Computed values

r2SCAN meta-GGA gives wurtzite ZnS with 4.17% Mg on the cation sublattice (cell and ions relaxed to zero stress, single Zn46Mg2S48 SQS cell) (remark: not checked against measurements) a thickness-extensional coupling factor squared, k_t² of 0.3 %.

r2SCAN meta-GGA predicts that an O atom (bonded to 1 In and 2 Ga at 1.87 to 2.18 Å) in amorphous indium gallium oxide with an atomic In:Ga ratio of 1:2 (quenched sample no. 7, free of defects) (remark: such values missed their lab check; a learned potential made the glass) has a NQCC C_Q for ¹⁷O of 5.98 MHz and a quadrupolar asymmetry parameter ηQ of 0.36.

HISS gives a dangling bond on a Si atom bound to one other Si and two O atoms in the vicinity of the SiO2 interface on (110) Si0.75Ge0.25 pseudomorphic to Si (1.4 Å into the amorphous SiO2 from interface 1, total charge -1, reaction: Si-H → H in one of that atom's back bonds) (remark: one path at one site in one model; the bonds that change differ from those named; the same calculation in HSE06 missed its lab check) an energy of the transition state relative to the neutral passivated site alone and an electron at the conduction edge of Si0.75Ge0.25 of 3.04 eV.

HSE06 hybrid DFT predicts that N on the Si site near the interface of Si3N4 on Si(001) (9.0 Å deep in Si, measured from interface 2) (remark: one site in one model; shallow levels aren't counted) has a q(EF = E_VBM), Si of 1 e and a most stable charge state for a Fermi level at the Si conduction-band edge of -1 e.

DFT-LDA predicts that Si- and Sn-codoped o-ZrO2 (Pca2₁), Si at 3.12% and Sn at 3.12% of the cation sublattice (cell and ions relaxed to zero stress, single Zr30SiSnO64 SQS cell) (remark: not checked against measurements) has an a of 5.224 angstrom, a unit-cell edge b of 5.001 angstrom and a c of 5.020 angstrom.

rev-vdW-DF2 gives Sc(Me-amd)3 adsorbed on Al/Sc-terminated Al3Sc(111) precovered with 6.9 H per nm² (2.03 nm² cell, Me-amd: N,N'-dimethylacetamidinate) (remark: the search may have missed a lower arrangement of the layer) a largest C-C bond length inside the adsorbate of 1.51 angstrom.

r2SCAN meta-GGA predicts that the recoil ejection of GeHSiF3 from the surface of Si0.5Ge0.5(100)-(2×1), with one H on each dimer atom, then modified (added HF: 3.3 per nm²) (kick along the outward normal to the group GeHSiF3 as a whole, which has 2 Ge-Ge bonds to the surface and whose Ge lies 3.13 Å below the highest atom, 1.22 nm² cell at 0 K) has a mean length of its Ge-Ge bonds to the surface before the kick of 2.44 angstrom, a Ge-Si bond length within the group before the kick of 2.37 angstrom, a Ge-H bond length within the group before the kick of 1.54 angstrom, a mean r(F-Si) in the group before the kick of 1.59 angstrom and a Σq_Bader of the group before the kick of -0.14 e.

RPBE ΔSCF on r²SCAN+rVV10 geometries gives a surface Ta atom (bonded to 3 N, and to 2 O of the adsorbate; level with the adsorbate-free surface's top heavy atom) beside reacted hexafluoroacetylacetone (enol) (split into C5HF6O2 (on Ta) and H (on Ta)) on bare θ-TaN(0001), ending in Ta (coverage 1.12 per nm²) (remark: its lab check passed, but had no case like this; the surface is metastable, as it has a lower form; other products may be lower) a binding energy offset of the tantalum 4f7/2 photoemission peak from the substrate's own peak of -0.09 eV.

r²SCAN ΔSCF on r²SCAN+rVV10 geometries predicts that a Zr atom (in Cl3Zr; bonded to 3 Cl, and to 2 Si of the surface) of reacted ZrCl4 (split into Cl3Zr (on Si) and Cl (on Si)) on adsorbate-free Si(111) (2×2) surface with adatoms and rest atoms (adsorption density 0.65 nm⁻²) (remark: not checked against measurements; the real surface's full reconstruction is left out; other products may be lower; less sure, as electrons probably drifted into a level that the hole pulls down; less sure for a transition metal in a compound) has a Zr 3d5/2 binding energy shift relative to Zr bonded to 4 Cl in gas-phase ZrCl4 of -3.65 eV and a Zr 3d5/2 BE shift due to final-state effects, referenced to Zr with 4 bonded Cl neighbors in ZrCl4 vapor of -2.52 eV.

HSE06 on r²SCAN geometries gives a Ga atom (bonded to 4 O; 3.22 Å from the defect) at an O vacancy holding two H (charge 0; as two H on metals; the missing O was bonded to 3 Ga; nearest metals Ga at 1.8 Å, Ga at 2.1 Å, Ga at 2.2 Å, Zn at 3.4 Å and Ga at 3.5 Å) in amorphous gallium zinc oxide with an atomic Ga:Zn ratio of 2:1 (remark: such values missed their lab check; a learned potential made the glass) a ⁷¹Ga quadrupole coupling C_Q (eQV_zz/h) of -12.9 MHz.

r²SCAN with HSE06 band edges predicts that Pd at an interstitial site (Pd_{i}) in WO3 [P2_1/c, #14] (remark: a lower state may be missing; less sure for a partly filled d or f shell; a charge may not be stable; the host's gap is unsure) has an E(4+/3+) - E_VBM of 1.73 eV, an E_CBM - E(4+/3+) of 1.38 eV, an E(3+/2+) - E_VBM of 1.92 eV and an E_CBM - E(3+/2+) of 1.19 eV.

optB88-vdW//rev-vdW-DF2 gives the Langmuir–Hinshelwood step NH3* + F* → NH2* + HF* on Si-terminated ZrSi2(021) (axes c < a < b) (remark: not checked against measurements) a ΔE_rxn (species adsorbed separately) of 0.56 eV.